{"compound": "reaction Ru(MeCp)2(g) + 10/3 HCHO(g) → Ru(s) + 6 C2H2(g) + 10/3 CO(g) + 13/3 H2(g)", "method": "RPBE//rev-vdW-DF2", "remark": "this method missed its lab check, putting depositions too far uphill", "reaction energy (electronic) [eV]": 14.06, "ΔG_rxn (200 °C, each gas at 1 bar) [eV]": 6.03, "ΔG_rxn (300 °C, each gas at 1 bar) [eV]": 4.63, "ΔG_rxn (400 °C, each gas at 1 bar) [eV]": 3.22}
{"compound": "reaction 2 MoOF4(g) + 3/2 N2H4(g) → Mo(s) + MoO2F2(g) + 3/2 N2(g) + 6 HF(g)", "method": "optB88-vdW//rev-vdW-DF2", "remark": "this method missed its lab check, putting depositions too far uphill", "reaction energy (electronic) [eV]": 2.01, "ΔG_rxn (200 °C, each gas at 1 bar) [eV]": -1.66, "ΔG_rxn (300 °C, each gas at 1 bar) [eV]": -2.35, "ΔG_rxn (400 °C, each gas at 1 bar) [eV]": -3.04}
{"compound": "reaction 1/2 [RhCl3]2(g) + 3/2 H2(g) → Rh(s) + 3 HCl(g)", "method": "optB88-vdW//rev-vdW-DF2", "remark": "this method missed its lab check, putting depositions too far uphill", "reaction energy (electronic) [eV]": -1.50, "ΔG_rxn (200 °C, each gas at 1 bar) [eV]": -2.11, "ΔG_rxn (300 °C, each gas at 1 bar) [eV]": -2.24, "ΔG_rxn (400 °C, each gas at 1 bar) [eV]": -2.36}
{"compound": "reaction Ir(C2H4)2Cp(g) + 49/4 O2(g) → Ir(s) + 9 CO2(g) + 13/2 H2O(g)", "method": "r2SCAN+rVV10//rev-vdW-DF2", "remark": "this method missed its lab check, putting depositions too far uphill", "reaction energy (electronic) [eV]": -51.88, "ΔG_rxn (200 °C, each gas at 1 bar) [eV]": -52.74, "ΔG_rxn (300 °C, each gas at 1 bar) [eV]": -53.00, "ΔG_rxn (400 °C, each gas at 1 bar) [eV]": -53.26}